DFT results

HSE06 hybrid DFT gives the (100) surface of Zr2TiGe2 (space group P4/mbm) (10.4 Å film) a density of states N(E) averaged over approximately E_F ± 0.2 eV of 0.691 states/eV per atom. HSE06 hybrid DFT gives In_Ge (site 1 of 2) in tetragonal SnGe2Si13 (space group P-42m) (site fraction 1/4) a calculated energy of the lowest unoccupied state relative to the highest occupied state of 0.000 eV and a maximum site-projected spin moment of 0.105 μB. r2SCAN+rVV10 gives Sn_Ru in CsCl-type RuAl (site fraction 1/16) a density of states N(E) averaged over approximately E_F ± 0.4 eV of 0.590 states/eV per atom. r2SCAN meta-GGA gives a neutral Al vacancy in Ni3Cu2Al (space group P-3) (36-atom cell) a mean radial displacement of the defect's first coordination shell (positive outward) of -0.041 Å and a maximum change in position of a host atom of 0.082 Å. DFT (PBEsol) gives Va_Ba (q = 0) in tetragonal Ba2GeTe2F2 (space group P-4m2) (28-atom supercell, elemental reference states) a ΔE_f of 4.45 eV. r2SCAN meta-GGA gives the (10-10) surface of Ba2Sr7 (space group P-3m1) (11.6 Å film) a work function Φ of 2.41 eV. DFT-LDA predicts that orthorhombic MoWPt4 (space group Pmmn) (remark: doubtful: it includes the strain energy of another functional's geometry) has a formation energy from the elements of -0.39 eV/atom. r2SCAN50+SOC predicts that tetragonal CsTlCdTiO4 (space group I-4) has a median optical transition energy E_med of 10.89 eV. DFT (PBEsol) predicts that rhombohedral Ru2CoCu4Al (space group R3m) has a density of states N(E) averaged over approximately E_F ± 0.4 eV of 0.784 states/eV per atom, a spin polarization near the Fermi level of -14.57 % and a maximum site-projected spin moment of 1.586 μB. HSE06 hybrid DFT predicts that Sc_i (q = 0) in orthorhombic Sc2Ni5Cu5 (space group Pmmm) (24-atom simulation cell) has a density of states N(E) averaged over approximately E_F ± 0.4 eV of 0.389 states/eV per atom. EAM (force field) predicts that Fe9Mo3Co2 (space group Amm2) has an average volume per atom of 12.3 Å^3/atom. r2SCAN meta-GGA predicts that As_S in tetragonal LiAgAl2S4 (space group I-4) (site fraction 1/16) has an energy of substitution of 2.72 eV. DFT-LDA predicts that orthorhombic TiV5(100) surface (space group Cmmm) (d_slab = 6.5 Å) has a work function Φ of 4.98 eV. HSE06 hybrid DFT gives In_Sc (site 1 of 3) in rhombohedral Sc5Ti3N8 (space group R-3m) (with 10% indium) a density of states N(E) averaged over approximately E_F ± 0.4 eV of 0.201 states/eV per atom. DFT (PBEsol) gives a film with its surfaces parallel to the (10-10) planes of Y2RhGa3 (~14 Å thick, indexed on the ordered crystal's axes, outermost Ga replaced by Pb) a work function Φ of 3.22 eV. HSE06 hybrid DFT predicts that a neutral N vacancy in Ta4NbVN6 (space group P-6) (36-atom cell, from the pure elements) (remark: doubtful: it includes the strain energy of another functional's geometry) has a ΔE_f of 2.96 eV. N12 gives Zr8Al3In (space group Imm2) an average volume per atom of 20.7 Å^3/atom. DFT-LDA gives Na_Ga in 3C-GaP (with 6.25% sodium) (remark: doubtful: the moment doesn't fit the electron count, so bands are partly filled on this k-mesh) a net magnetic moment of the simulation cell (spin only) of 0.852 μB and a maximum site-projected spin moment of 0.055 μB. rev-vdW-DF2 predicts that a neutral O interstitial in TeP2O6F2 (space group P-3) (33-atom cell) has a calculated largest gap near E_F of 3.376 eV and a calculated energy of the lowest unoccupied state relative to the highest occupied state of 3.376 eV. DFT (PBEsol) predicts that the (001) surface of K2TlCl3 (space group Immm) (6.7 Å film) has a calculated min. direct gap of 3.580 eV. r2SCAN meta-GGA predicts that Cl substituting for Se (next to 5 Ag and 1 Te) in Ag4TeSe5 (space group I4/m) (1 in 15) has a density of states N(E) averaged over approximately E_F ± 0.4 eV of 0.430 states/eV per atom. SG4 predicts that Va_Sn (q = 0) (next to 1 Co and 8 Sn) in trigonal CoSn8 (space group P31m) (27-atom simulation cell) has a density of states N(E) averaged over approximately E_F ± 0.4 eV of 0.579 states/eV per atom. DFT (PBEsol) predicts that tetragonal Sc3CuAl2 (space group P4/mmm) has a formation energy from the elements of -0.40 eV/atom. PBEsol+SOC gives orthorhombic Pu2Pt (space group Pnma) a calculated VBM–CBM gap of 0.00 eV. r2SCAN meta-GGA predicts that tetragonal RuAl2(001) surface (space group I4/mmm) (d_slab = 8.4 Å) has a work function Φ of 2.94 eV. PET-OMat-S (machine-learned potential) gives trigonal Hf2Ta2CN3 (space group P-3m1) a bulk modulus B_0 of 281 GPa. r2SCAN-L gives the (110) surface of IrPtGe4 (space group I41/amd) (8.4 Å film) (remark: doubtful: it includes the strain energy of another functional's geometry) a specific surface energy of 0.85 J m⁻². r2SCAN meta-GGA gives Ga substituting for Ge (site 2 of 2) in HfGe3O8 (space group C2/m) (1 in 9) an energy of substitution of 1.13 eV. rVV10 gives a two-dimensional crystal of monoclinic Al2Se5 (space group C2/m) (1 layer thick) an energy of cleavage of 0.33 J m⁻². r2SCAN meta-GGA predicts that Ba substituting for Rb in RbKAgP (space group Amm2) (1 in 8) has a calculated largest gap near E_F of 1.387 eV and a calculated energy of the lowest unoccupied state relative to the highest occupied state of 0.000 eV. r2SCAN meta-GGA predicts that monoclinic GeSi7 (space group P2/c) has an a of 7.733 Å, a unit-cell edge length b of 5.469 Å and a c lattice constant of 8.646 Å. r2SCAN meta-GGA gives a neutral O vacancy (site 2 of 4) in FeAsO4 (space group P-1) (36-atom cell, from the pure elements) a ΔE_f of 2.58 eV.